compound & space group & case & theory & remark & defect formation enthalpy ΔH$_{f}$ [eV] \\
\hline
In4PAsSb2 & P-4m2 & neutral As-on-P antisite, 32-atom cell, from the pure elements & PBEsol+D3 & doubtful: it includes the strain energy of another functional's geometry & -0.17 \\
Ca$_{3}$Pt$_{4}$Si$_{2}$ & #12 & neutral V$_{\mathrm{Pt}}$ center (9-fold site), 27-site supercell, all Δμ = 0 relative to the elemental phases & HSE06 & doubtful: it includes the strain energy of another functional's geometry & 1.82 \\